Calculations on Cr on Al's site in wurtzite AlN in P63mc (charge 0, spin 3/2, about Cs symmetry, nucleus: Al with 4 N at 1.89 to 1.90 Å, 3.11 Å from the atom with the most spin, mean of 2 alike) with r2SCAN on HSE06 geometries yield a ²⁷Al quadrupolar coupling constant of 2.02 MHz and a net spin within the atom's Voronoi cell of 0.008 electrons.

Calculations on La on Al's site next to a vacancy of O in alpha-Al2O3 in R-3c (charge +1, spin 1/2, about C1 symmetry, nucleus: Al with 5 O at 1.74 to 1.98 Å, 3.86 Å from the atom with the most spin) with PBEsol on HSE06 geometries yield a ²⁷Al quadrupolar coupling constant of 6.13 MHz and a net spin within the atom's Voronoi cell of 0.067 electrons.

Calculations on Al<sub>Mg</sub>-N<sub>O</sub> in magnesium oxide (charge +1, spin 1/2, about C2v symmetry, nucleus: Al with 5 O at 1.95 to 1.99 Å and 1 N at 1.98 Å, part of the defect, 1.98 Å from the atom with the most spin) with r2SCAN on HSE06 geometries yield a ²⁷Al quadrupolar coupling constant of -5.64 MHz and a net spin within the atom's Voronoi cell of -0.007 electrons.

With PBEsol on HSE06 geometries, we obtain for Al<sub>Ga</sub>-Be<sub>Ga</sub> in monoclinic gallium oxide (charge 0, spin 1/2, on the Ga site with 4 O at a mean 1.84 Å and the Ga site with 6 O at a mean 2.00 Å, about C1 symmetry, nucleus: Al with 6 O at 1.88 to 2.00 Å, part of the defect, 4.68 Å from the atom with the most spin) a ²⁷Al quadrupolar coupling constant of 2.23 MHz and a net spin within the atom's Voronoi cell of 0.000 electrons.

Calculations on Al<sub>In</sub>-Al<sub>In</sub> in cubic indium oxide (charge +1, spin 1/2, on the In site with 6 O at a mean 2.18 Å and the In site with 6 O at a mean 2.19 Å, about C1 symmetry, nucleus: Al with 6 O at 1.88 to 2.13 Å, part of the defect, 1.88 Å from the atom with the most spin) with HSE06 hybrid DFT yield a ²⁷Al quadrupolar coupling constant of -6.24 MHz, a η of 0.18, a net spin within the atom's Voronoi cell of -0.011 electrons, a site-projected net spin of s character (PAW sphere) of -0.003 electrons, a local p-channel spin population (PAW-sphere projection) of -0.005 electrons and a N<sub>d</sub>↑ − N<sub>d</sub>↓ in the atom's PAW sphere of -0.002 electrons.

Calculations on Al<sub>C</sub>-O<sub>C</sub> in cubic diamond (carbon) (charge 0, spin 1/2, about Cs symmetry, nucleus: Al with 1 O at 1.71 Å and 3 C at 1.77 to 1.80 Å, part of the defect, 2.66 Å from the atom with the most spin) with DD-PBE0 on HSE06 geometries yield a ²⁷Al quadrupolar coupling constant of 23.6 MHz and a net spin within the atom's Voronoi cell of 0.008 electrons.

With DD-PBE0 on HSE06 geometries, we obtain for Al<sub>Zr</sub>-v<sub>O</sub> in m-zirconia (charge +2, spin 1/2, on the O site with 3 Zr at a mean 2.09 Å, about C1 symmetry, nucleus: Al with 5 O at 1.85 to 1.91 Å, part of the defect, 1.86 Å from the atom with the most spin) a ²⁷Al quadrupolar coupling constant of 5.32 MHz and a net spin within the atom's Voronoi cell of -0.009 electrons.